DFT results

DFT-r2SCAN gives Ir substituting for Al in Al₇BN₈ (Cm) (an ordered alloy, on the 4b site with 4 N neighbours at a mean 1.90 Å) a d_min(Ir–N), q = -4 of 2.11 Å and a displacement of Ir from the lattice site in charge state -4 of 0.67 Å.